At the r²SCAN level, MgRh2Si in No. 225 shows a bulk resistivity at room temperature of 6.4 μΩ cm. At the GGA-PBEsol level, Nb3Ru in No. 223 shows a bulk resistivity at room temperature of 28.9 μΩ cm. At the GGA-PBEsol level, ZrNb2AlC2 in No. 194 shows a bulk resistivity at room temperature of 17.8 μΩ cm. According to GGA-PBEsol, CaZn2Ge2 in C2/m has a bulk resistivity at room temperature of 58.6 μΩ cm. At the r²SCAN level, BaPtZnAl2 in No. 107 shows a bulk resistivity at room temperature of 41.8 μΩ cm. According to GGA-PBEsol, Zr2Cu2Si2AsP in P4mm has a bulk resistivity at room temperature of 17.2 μΩ cm. At the GGA-PBEsol level, Ca2GaSn in No. 38 shows a bulk resistivity at room temperature of 40.8 μΩ cm. At the GGA-PBEsol level, Mg3ZrRh4 in No. 123 shows a bulk resistivity at room temperature of 6.6 μΩ cm. At the r²SCAN level, Ti3TaNi2 in No. 42 shows a bulk resistivity at room temperature of 100.3 μΩ cm. According to GGA-PBEsol, Ta2Nb3CN4 in No. 187 has a bulk resistivity at room temperature of 22.8 μΩ cm. According to GGA-PBEsol, CaLaIr in P3m1 (on the lattice of SrLaIr) (remark: doubtful) has a bulk resistivity at room temperature of 61.0 μΩ cm. At the r²SCAN level, Mg6In2N in No. 225 shows a bulk resistivity at room temperature of 15.2 μΩ cm.